- IrAu₂Pt₂O₅ in Pm, no. 6: DFT-r2SCAN (remark: the magnetic order is undecided) magnetic moment per atom 0.01 μB per atom
- Zn₂GeO₃ in P1̄, no. 2: DFT-r2SCAN calculated VBM–CBM gap 2.11 eV
- Sc₃Si₅ in Cmcm, no. 63, non-spin-polarized: DFT-r2SCAN volume 17.1 Å3/atom
- Mg₃La₂Ge₃ in P6₃/mmc, no. 194: DFT-r2SCAN magnetic moment per atom 0.00 μB per atom
- Fe₃LaSr₂O₉ in P3̄c1, no. 165: r²SCAN+U volume 11.7 Å3/atom
- NiPd2O3 in Pmm2: r²SCAN+U magnetic moment per atom 0.03 μB per atom
- La₃Ca₂Ge₅ in P1̄, no. 2: DFT-r2SCAN E_form -0.84 eV per atom
- Rh2O3(II)-type Al₂O₃: derived from r²SCAN and from AFQMC on cohesion (with the RPA's size correction) cohesive energy density from auxiliary-field quantum Monte Carlo 0.764 eV/Å³
- MnSrSiO₅ in P6₃/mmc, no. 194: r²SCAN+U volume 11.3 Å3/atom
- Sc₄N in R3̄m, no. 166: DFT-r2SCAN (remark: the magnetic order is undecided) maximum local moment m_max 0.48 μ_B, magnetic polarization J 0.18 T, magnitude of the spin polarization at the Fermi level 7 %, energy change from FM to the most stable non-FM ordering 0.0 meV per magnetic atom
- ZrV2O6 in Pbca: r²SCAN+U maximum local moment m_max 0.74 μ_B, magnetic polarization J 0.00 T, energy change from FM to the most stable non-FM ordering -1 meV per magnetic atom
- Re₂Ti₂SrBa₃O₁₂ in Pn3̄m, no. 224: r²SCANh E_form -2.89 eV per atom
- CoNiGe in P63/mmc, (11-20) surface: DFT-r2SCAN E_vac − EF 4.70 eV
- BiSn₂Nb in P1̄, no. 2: r²SCAN+rVV10 volumetric mass density 8.97 g/cc, formation energy ΔEcp relative to the most competing phases 42 meV/atom, cohesive energy 4.14 eV per atom, electronic DOS g(EF) 0.41 per eV per atom
- Co₃Ti in I4/mmm, no. 139, compare: mixture: PBEsol against the same mixture relaxed again ΔE vs. competing-phase mixture (PBEsol) -10 meV/atom
- Tl₃Mn₂As₂ in I4/mmm, no. 139: DFT-r2SCAN magnetic moment per atom 0.00 μB per atom
- GaMn₂Ti₂C₃ in P6₃/mmc, no. 194: DFT-r2SCAN volumetric mass density 6.01 g/cc, formation energy ΔEcp relative to the most competing phases -7 meV/atom, cohesive energy 5.77 eV per atom, electronic DOS g(EF) 0.26 per eV per atom
- NiSr₂N₂ in I4/mmm, no. 139: r²SCAN+rVV10 calculated VBM–CBM gap 1.20 eV
- Ca₂BaP₂ in P3̄m1, no. 164: r²SCAN+rVV10 E_form -1.36 eV per atom
- CoFe₄SiB₂ in I4/mcm, no. 140: DFT-r2SCAN E_form -0.22 eV per atom
- Ni₂MoP₃ in P6̄m2, no. 187: r²SCAN+rVV10 E_form -0.56 eV per atom
- GeTc2O6 in P-31m: DFT-HSE06 calculated VBM–CBM gap 2.93 eV
- Co₂Fe₆VO₂₀P₃ in C2, no. 5: DFT-HSE06 mean AM spin splitting at the HSE06 level 0.261 eV
- V₃SrNSe₄ in Cmc2₁, no. 36: DFT-r2SCAN volume 20.2 Å3/atom
- Co₂Y₂Se₅ in Imm2, no. 44: r²SCAN+rVV10 magnetic moment per atom 0.00 μB per atom
- Mn2CuBe7Al2 in R-3m, double counting: fixed, bands: r2scan, kelvin: 600: r²SCAN+DMFT at 600 K with a fixed double counting, paramagnetic band gap of the paramagnetic state from DMFT 0.0 eV, largest long-time local moment (z component, paramagnetic DMFT) 0.95 μ_B, highest DMFT-calculated instantaneous local moment along the quantization axis 2.18 μ_B
- Mn₂Ba₂O₅ in C2, no. 5, (111̄) surface: DFT-r2SCAN (remark: may be polar) γ_surf 0.99 J/m2
- Be₁₇Ru₂ in P6̄m2, no. 187: DFT-r2SCAN E_form -0.20 eV per atom
- Cu₃Pd₂Ni₃ in P4mm, no. 99: DFT-r2SCAN maximum local moment m_max 0.87 μ_B, magnetic polarization J 0.00 T, magnitude of the spin polarization at the Fermi level 0.00 %, energy change from FM to the most stable non-FM ordering -5 meV per magnetic atom
- GaV2O4 in P2/c: r²SCAN+U maximum local moment m_max 1.96 μ_B, magnetic polarization J 0.00 T, energy change from FM to the most stable non-FM ordering -135 meV per magnetic atom
- WZnSiN₄ in R3̄, no. 148: DFT-r2SCAN volume 13.0 Å3/atom
- LaV₃SiBi in Amm2, no. 38: DFT-r2SCAN E_form -0.56 eV per atom